Computed values

When Lu3ScBi4 (space group Pm-3m) is calculated with linear response in PBEsol, the electron-phonon coupling λ is 0.12.